DFT-PBEsol gives Np2Te5 (space group P42/nmc) (+0.5% uniaxial strain along [110]) a mean atomic volume of 28 Å^3/atom.